Simulation summary

monoclinic LaCO [#12] | r2SCAN with the gap of HSE06, with independent particles | film k at 193 nm 0.98 | film n at 193 nm 2.97
tetragonal Ca2Ga7Ge [#115] | r2SCAN, with independent particles | film k at 193 nm 2.31 | film n at 193 nm 0.69